Simulation summary

- InGd in P4/mmm, tetragonal: DFT-r2SCAN theoretical density 8.40 g/cm³, energy above the convex hull of competing phases -58 meV per atom, atomisation energy per atom 3.82 eV atom⁻¹, DOS(EF) 0.60 per eV per atom
- Mn3Co2O8 in Pmn21, orthorhombic: r2SCAN+U shear modulus G 68 GPa, Young's modulus 180 GPa
- Fe2MgO4 in Fd-3m, cubic, neutral vacant O site: r2SCAN+U change in total cell magnetization due to one vacancy 2 μ_B
- Heusler InNi2Mg in Fm-3m, cubic: DFT-r2SCAN theoretical density 7.45 g/cm³, energy above the convex hull of competing phases 16 meV per atom, atomisation energy per atom 3.53 eV atom⁻¹, DOS(EF) 0.57 per eV per atom
- SbS2 in C2/m, monoclinic, neutral vacant Sb site, Sb-rich: r2SCAN+rVV10 defect formation energy 2.11 eV
- Pb3Fe13 in Pm-3m, cubic: DFT-r2SCAN max. atomic moment 3.01 μ_B, μ_0M_s 1.82 T, absolute value of the spin polarization at EF 40 %, energy of the lowest non-ferromagnetic order relative to the ferromagnetic state 91 meV per magnetic atom
- Ir3W2B5(0001) surface in P-6m2, hexagonal, slab: large: DFT-r2SCAN r²SCAN adsorption energy of H -0.988 eV
- Bi8Ca12Ge11SiO48 in I-4, tetragonal: r2SCANh E_form -2.23 eV atom⁻¹
- Cr2Na2O7(001) surface in P-1, triclinic, without spin polarization: DFT-r2SCAN specific surface energy 0.17 J/m^2
- Pt3Lu5 in P63/mcm, hexagonal: DFT-r2SCAN calculated energy band gap 0.00 eV
- B20 CoSi(100) surface, sites: 1: RPA, on RPBE's structures ΔE_ads of H2O at the RPA level -0.61 eV, ΔE_ads of NH3 at the RPA level -1.09 eV, ΔΔE_ads(H2O − NH3) at the RPA level 0.49 eV
- In2PtSr in Cmcm, orthorhombic: DFT-r2SCAN bulk modulus K 60 GPa
- Th2SbP in R-3m, rhombohedral: DFT-r2SCAN shear modulus G 46 GPa, Young's modulus 119 GPa
- Pt13Ni3 in Amm2, orthorhombic: DFT-r2SCAN theoretical density 19.24 g/cm³, energy above the convex hull of competing phases 25 meV per atom, atomisation energy per atom 5.54 eV atom⁻¹, DOS(EF) 1.11 per eV per atom
- Ta2MoIr in Fm-3m: DFT-r2SCAN E_form -0.45 eV atom⁻¹
- Y3VO6 in Cmc21: DFT-HSE06 calculated lowest direct bandgap 3.08 eV